First-principles data

| Formula | System | Theory | Remark | Mean polar displacement Δ_Ti along a [angstrom] | Site-averaged Ti polar displacement δ_b [angstrom] | Average polar displacement of Ti along c [angstrom] | Ionic polarization P_ion (nominal charges) [μC cm⁻²] |
|---|---|---|---|---|---|---|---|
| a (100) superlattice of rutile TiO2 and GeO2 | 2 and 2 cation planes in turn, stress-free, space group Pmn21, the ideal rutile cell's axes | LDA | not checked against measurements; undoped rutile TiO2 comes out much too soft | 0.000 | 0.032 | 0.000 | 5.6 |